Computed values

rev-vdW-DF2 predicts that an ordered monolayer of the thiol C11H24S (R-SH → RS* + ½ H2, R = undecyl) on pristine Rh(111) (5.36 molecules/nm², 1 per cell) (remark: this kind of calculation missed its lab check; such changes were mostly too negative) has a work function change upon coating of -2.02 eV.
r²SCAN+rVV10 on rev-vdW-DF2 geometries predicts that an ordered monolayer of the phosphonic acid C11H23O3P (R-PO(OH)2 → RPO3H* + H*, R = undec-10-enyl, H* on a surface anion) on uncoated rutile-phase TiO2(110) (3.49 molecules/nm², 2 per cell) (remark: this kind of calculation missed its lab check; sensitive to the slab's thickness; such changes were mostly too negative; protons moved, so the layer isn't quite the equation's product) has a work function change upon coating (vacuum level shift, no band bending) of -1.28 eV.
rev-vdW-DF2 predicts that an ordered monolayer of the alkyne C12H5F17 (R-C≡CH → RCC* + ½ H2, R = 1H,1H,2H,2H-perfluorodecyl) on bare RuAl(110) (3.19 molecules per nm², 2 per cell) (remark: this kind of calculation missed its lab check; r2SCAN+rVV10's magnetism here may be an artefact; such changes were mostly too negative) has a work function change upon coating of 0.97 eV.
BEEF-vdW on rev-vdW-DF2 geometries gives an ordered monolayer of the carboxylic acid C19H38O2 (R-COOH → RCOO* + H*, R = octadecyl, H* on a surface anion) on bare hexagonal La2O3(0001) (2.99 molecules/nm², 2 per cell) (remark: this kind of calculation missed its lab check; such changes were mostly too negative; includes a rearrangement of the surface) a work function change upon coating (vacuum level shift, no band bending) of -0.79 eV.
r²SCAN+rVV10 on rev-vdW-DF2 geometries gives an ordered monolayer of the sulfonic acid C10H5F17O3S (R-SO3H → RSO3* + H*, R = 1H,1H,2H,2H-perfluorodecyl, H* on a surface anion) on bare AlN(10-10) (2.59 molecules per nm², 2 per cell) (remark: this kind of calculation missed its lab check; such changes were mostly too negative) a work function change upon coating (vacuum level shift, no band bending) of 0.28 eV.
BEEF-vdW on rev-vdW-DF2 geometries predicts that an ordered monolayer of the thiol C6H6S (R-SH → RS* + H*, R = phenyl, H* on a surface anion) on bare α-Al2O3(1-102) (4.11 molecules per nm², 2 per cell) (remark: this kind of calculation missed its lab check; such changes were mostly too negative) has a work function change upon coating (vacuum level shift, no band bending) of 0.43 eV.
optB88-vdW on rev-vdW-DF2 geometries predicts that an ordered monolayer of the carboxylic acid C8H8O2 (R-COOH → RCOO* + ½ H2, R = benzyl) on bare Au(111) (3.92 molecules per nm², 2 per cell) (remark: this kind of calculation missed its lab check; such changes were mostly too negative; noisy by about 0.05 eV; without the herringbone reconstruction) has a work function change upon coating of -0.60 eV.
r²SCAN+rVV10 on rev-vdW-DF2 geometries predicts that an ordered monolayer of the carboxylic acid C19H38O2 (R-COOH → RCOO* + H*, R = octadecyl, H* on a surface anion) on pristine GaN(10-10) (3.04 molecules/nm², 1 per cell) (remark: this kind of calculation missed its lab check; such changes were mostly too negative) has a work function change upon coating (vacuum level shift, no band bending) of -1.26 eV.
rev-vdW-DF2 predicts that an ordered monolayer of the phosphonic acid C4H11O3P (R-PO(OH)2 → RPO3* + H2, R = butyl) on pristine Al(111) (3.63 molecules/nm², 1 per cell) (remark: this kind of calculation missed its lab check; such changes were mostly too negative; a thicker slab binds a little more weakly) has a work function change upon coating of -1.15 eV.